Calculated properties

When a neutral vacancy on the aluminum sublattice (VAl) in AuAl intermetallic in No. 129 (in the aluminum-rich limit, using a cell of 32 atoms) is calculated with r2SCAN, the formation enthalpy is 0.5 eV.
When neutral antisite aluminum on the silver sublattice (AlAg) in CaYAgAl intermetallic in No. 216 (32-atom cell, μ<sub>i</sub> = μ<sub>i</sub>(pure element)) is calculated with r2SCAN-L (remark: doubtful: it includes the strain energy of another functional's geometry), the formation enthalpy is -0.2 eV.
When a neutral vacancy on the indium sublattice (VIn) (4-fold site) in ScPd<sub>2</sub>In<sub>7</sub> intermetallic in No. 139 (30-atom cell, μ<sub>i</sub> = μ<sub>i</sub>(pure element)) is calculated with SevenNet-l3i5 (machine-learned potential), the formation enthalpy is 0.8 eV.
We ran HSE06 on neutral antisite tellurium on the selenium sublattice (TeSe) (next to 5 Pb and 1 Sn) in SnPb<sub>3</sub>Se<sub>3</sub>Te in No. 38 (32-atom cell, μ<sub>i</sub> = μ<sub>i</sub>(pure element)) (remark: doubtful: it includes the strain energy of another functional's geometry) and found that its formation enthalpy is 0.2 eV.
When a neutral Se vacancy (site 3 of 4) in Hf3TiSe8 in P-3m1 (36-atom cell, from the pure elements) is calculated with r2SCAN+D3(BJ)+SOC (remark: doubtful: it includes the strain energy of another functional's geometry), the formation enthalpy is 2.2 eV.
We ran PET-OMat-S (machine-learned potential) on a neutral N interstitial in Pd6AgBi in P4/mmm (32-atom cell, from the pure elements) and found that its formation enthalpy is 2.2 eV.
When neutral antisite tungsten on the titanium sublattice (WTi) in Ti<sub>2</sub>WCu intermetallic in No. 123 (32-atom cell, μ<sub>i</sub> = μ<sub>i</sub>(pure element)) is calculated with r2SCAN, the formation enthalpy is 0.5 eV.
We ran PBEsol on neutral antisite bismuth on the silver sublattice (BiAg) in AgZnBi intermetallic in No. 12 (24-atom cell, μ<sub>i</sub> = μ<sub>i</sub>(pure element)) and found that its formation enthalpy is 1.0 eV.
When a neutral vacancy on the sulfur sublattice (VS) (site 3 of 6) in Zn<sub>7</sub>S<sub>6</sub>Se in No. 160 (42-atom cell, μ<sub>i</sub> = μ<sub>i</sub>(pure element)) is calculated with PET-OMat-S (machine-learned potential), the formation enthalpy is 3.6 eV.
We ran OFR2 on a neutral vacancy on the palladium sublattice (VPd) in Ti<sub>6</sub>PdAu intermetallic in No. 200 (32-atom cell, μ<sub>i</sub> = μ<sub>i</sub>(pure element)) (remark: doubtful: it includes the strain energy of another functional's geometry) and found that its formation enthalpy is 4.1 eV.
When a neutral vacancy on the nickel sublattice (VNi) (site 2 of 5) in CrNi<sub>14</sub>Ga intermetallic in No. 123 (32-atom cell, μ<sub>i</sub> = μ<sub>i</sub>(pure element)) is calculated with PBEsol, the formation enthalpy is 1.5 eV.
When a neutral vacancy on the zirconium sublattice (VZr) (site 4 of 4) in Zr<sub>5</sub>Ti<sub>3</sub>N<sub>8</sub> (zirconium titanium nitride) in No. 35 (32-atom cell, μ<sub>i</sub> = μ<sub>i</sub>(pure element)) is calculated with r2SCAN, the formation enthalpy is 2.7 eV.
When a neutral In vacancy (site 4 of 8) in In8Te2Se3S3 in Pm (32-atom cell, from the pure elements) is calculated with r2SCAN+D4 (remark: doubtful: it includes the strain energy of another functional's geometry), the formation enthalpy is 2.5 eV.
We ran r2SCAN+SOC on a neutral vacancy on the scandium sublattice (VSc) (12-fold site) in Sc<sub>5</sub>Ga<sub>2</sub>Te (scandium gallium telluride) in No. 69 (32-atom cell, μ<sub>i</sub> = μ<sub>i</sub>(pure element)) (remark: doubtful: it includes the strain energy of another functional's geometry) and found that its formation enthalpy is 1.7 eV.
We ran TM on neutral antisite aluminum on the gallium sublattice (AlGa) in GaAl<sub>5</sub> intermetallic in No. 164 (in the gallium-rich limit, using a cell of 24 atoms) (remark: doubtful: it includes the strain energy of another functional's geometry) and found that its formation enthalpy is 0.0 eV.
We ran r2SCAN+rVV10 on a neutral vacancy on the chlorine sublattice (VCl) (site 1 of 2) in orthorhombic cesium lead chloride in No. 62 (40-atom cell, μ<sub>i</sub> = μ<sub>i</sub>(pure element)) (remark: doubtful) and found that its formation enthalpy is 3.7 eV.
We ran PBEsol on neutral antisite aluminum on the copper sublattice (AlCu) in Sr<sub>2</sub>Cu<sub>3</sub>Al<sub>6</sub> intermetallic in No. 157 (33-atom cell, μ<sub>i</sub> = μ<sub>i</sub>(pure element)) and found that its formation enthalpy is 0.1 eV.
We ran rVV10 on a neutral vacancy on the selenium sublattice (VSe) (next to 3 Bi and 3 Sr) in Sr<sub>3</sub>Bi<sub>2</sub>Se<sub>6</sub> (strontium bismuth selenide) in No. 166 (33-atom cell, μ<sub>i</sub> = μ<sub>i</sub>(pure element)) and found that its formation enthalpy is 2.8 eV.
We ran MACE-MPA-0 (machine-learned potential) on neutral antisite aluminum on the tantalum sublattice (AlTa) in TaRu<sub>5</sub>Al<sub>4</sub> intermetallic in No. 123 (40-atom cell, μ<sub>i</sub> = μ<sub>i</sub>(pure element)) and found that its formation enthalpy is -0.6 eV.
We ran HSE06+D3(BJ) on a neutral vacancy on the hydrogen sublattice (VH) in portlandite CaH<sub>2</sub>O<sub>2</sub> (45-atom cell, μ<sub>i</sub> = μ<sub>i</sub>(pure element)) (remark: doubtful: it includes the strain energy of another functional's geometry) and found that its formation enthalpy is 3.1 eV.
We ran HSE06 on neutral antisite zinc on the tungsten sublattice (ZnW) in WZn<sub>6</sub> intermetallic in No. 225 (in the zinc-rich limit, using a cell of 28 atoms) (remark: doubtful: it includes the strain energy of another functional's geometry) and found that its formation enthalpy is 1.5 eV.
We ran r2SCAN on neutral antisite aluminum on the nickel sublattice (AlNi) in Nb<sub>2</sub>NiAl<sub>3</sub> intermetallic in No. 194 (36-atom cell, μ<sub>i</sub> = μ<sub>i</sub>(pure element)) and found that its formation enthalpy is 0.8 eV.
We ran TPSS on a neutral Ta vacancy in Ta2RuSi2 in C2/m (30-atom cell, from the pure elements) (remark: doubtful: it includes the strain energy of another functional's geometry) and found that its formation enthalpy is 3.0 eV.
When a neutral Pb vacancy (site 3 of 3) in Pb3TeO4I2 in C2 (30-atom cell, from the pure elements) is calculated with r2SCAN+rVV10, the formation enthalpy is 4.5 eV.
When a neutral aluminum interstitial (Al<sub>i</sub>) in AlGa<sub>3</sub>N<sub>2</sub>As<sub>2</sub> in No. 8 (32-atom cell, μ<sub>i</sub> = μ<sub>i</sub>(pure element)) is calculated with LDA (remark: doubtful: it includes the strain energy of another functional's geometry), the formation enthalpy is 0.2 eV.
When a neutral vacancy on the selenium sublattice (VSe) in AsSeCl in No. 12 (36-atom cell, μ<sub>i</sub> = μ<sub>i</sub>(pure element)) is calculated with r2SCAN+D3(BJ) (remark: doubtful: it includes the strain energy of another functional's geometry), the formation enthalpy is 1.1 eV.
We ran r2SCAN on a neutral vacancy on the calcium sublattice (VCa) in SrCaAg intermetallic in No. 107 (27-atom cell, μ<sub>i</sub> = μ<sub>i</sub>(pure element)) and found that its formation enthalpy is 1.1 eV.
When a neutral N interstitial in SrMg3Ag2 in P6/mmm (36-atom cell, from the pure elements) is calculated with HSE06 (remark: doubtful: it includes the strain energy of another functional's geometry), the formation enthalpy is -0.5 eV.
We ran HSE06 on a neutral Mo vacancy (site 4 of 5) in Mo12PtSi3 in Pmmm (32-atom cell, from the pure elements) (remark: doubtful: it includes the strain energy of another functional's geometry) and found that its formation enthalpy is 3.1 eV.
We ran PBEsol on a neutral vacancy on the nickel sublattice (VNi) (next to 3 In, 5 Ni and 3 Sn) in Ni<sub>6</sub>In<sub>2</sub>SnSb (nickel indium tin antimonide) in No. 187 (30-atom cell, μ<sub>i</sub> = μ<sub>i</sub>(pure element)) and found that its formation enthalpy is 0.9 eV.
We ran r2SCAN on a neutral vacancy on the aluminum sublattice (VAl) in YAu<sub>2</sub>Al<sub>3</sub> intermetallic in No. 191 (54-atom cell, μ<sub>i</sub> = μ<sub>i</sub>(pure element)) (remark: doubtful) and found that its formation enthalpy is 0.8 eV.
When a neutral vacancy on the strontium sublattice (VSr) (next to 6 Cu, 1 Ga and 6 Sr) in Sr<sub>4</sub>Cu<sub>3</sub>Ga intermetallic in No. 25 (32-atom cell, μ<sub>i</sub> = μ<sub>i</sub>(pure element)) is calculated with vdW-DF2 (remark: doubtful: it includes the strain energy of another functional's geometry), the formation enthalpy is 1.6 eV.